In-Ga-Zn oxide (amorphous, 2:1:3 metal atomic ratio), O atom (bonded to 3 In and 1 Ga; 2.78 Å from the defect) at an O vacancy (charge 0; the missing O was bonded to 2 In, 1 Ga and 1 Zn; nearest metals In at 2.3 Å, In at 2.4 Å, Zn at 2.5 Å, Ga at 3.0 Å and Zn at 3.2 Å)
functional: LAK on r2SCAN geometries
remark: such values missed their lab check; a learned potential made the glass
¹⁷O quadrupolar coupling constant C_Q: 3.68 MHz

In-Ga-Zn oxide (amorphous, 1:4:1 metal atomic ratio), O atom (bonded to 1 In, 2 Ga and 1 Zn; to 1 In and 2 Ga without the defect; 2.52 Å from the defect) at an O vacancy holding two H (charge 0; as two H on metals; the missing O was bonded to 3 Ga and 1 Zn; nearest metals Ga at 1.7 Å, Ga at 2.0 Å, Ga at 2.4 Å, Zn at 2.7 Å and Ga at 3.5 Å)
functional: HSE06 on r2SCAN geometries
remark: such values missed their lab check; a learned potential made the glass
¹⁷O quadrupolar coupling constant C_Q: 4.77 MHz